DFT results

PBE gives a substitutional S impurity at the N site (site 1 of 3) in Hf6CN5 (space group P-3m1, no. 164) (1-in-15 replacement) a density of states within about 0.4 eV of the Fermi level of 0.277 states/eV per atom. r2SCAN predicts that a neutral Cd vacancy in Li2AuCd (space group Fm-3m, no. 225) (supercell of 32 atoms) has a density of states within about 0.4 eV of the Fermi level of 0.292 states/eV per atom.